Simulation summary

At the r²SCAN level, half-Heusler MnPtSn [F-43m] shows a crystallographic density D_x of 10.25 g/cm^3, a decomposition energy (negative if stable) of -17 meV/atom and an E_coh of 4.61 eV/atom.

According to r2SCAN+U, CrTiSbO6 [P4_2nm] has a shear modulus μ of 115 GPa and a tensile modulus of 294 GPa.

According to HSE, calcium metaantimonate [Pbcn] has a HSE06 Young's modulus of 143 GPa, a shear modulus μ of 55.1 GPa and a Heyd–Scuseria–Ernzerhof (HSE06) bulk modulus B of 119 GPa.

According to r²SCAN, VRuBe4 [F-43m] has a crystallographic density D_x of 5.57 g/cm^3, a decomposition energy (negative if stable) of -123 meV/atom, an E_coh of 4.83 eV/atom and a DOS at E_F of 0.31 per eV per atom.